HSE06 predicts that Se on Si's site in diamond cubic Si (Fd-3m) (charge +2) (remark: from a small supercell, whose images affect the defect strongly) has a d_Se–Si (4 nearest Si) of 2.50 Å and a k_stretch(Se–Si) for the 4 nearest Si atoms of 3.0 eV/Å².
HSE06 gives substitutional Se on the N site in β-silicon nitride (2c (on the threefold axis) N site, charge +1) (remark: its small supercell probably lowers the symmetry) a d_Se–Si (3 nearest Si) of 2.18 Å and a k_stretch(Se–Si) for the 3 nearest Si atoms of 13.3 eV/Å².
r2SCAN gives substitutional Se on the C site in beta-silicon carbide (charge +2) a d_Se–Si (4 nearest Si) of 2.24 Å and a k_stretch(Se–Si) for the 4 nearest Si atoms of 10.7 eV/Å².